First-principles data

## Fe3PtNi4 (space group R-3m), neutral Ni vacancy (next to 6 Fe and 6 Ni), 32-atom cell, from the pure elements
hybrid DFT (HSE06) results
remark: doubtful: it includes the strain energy of another functional's geometry
defect formation energy: 1.86 eV

## Nb5IrRh4 (space group #123), (101) slab, 8.4 Å thick layer
hybrid DFT (HSE06) results
calculated energy band gap: 0.00 eV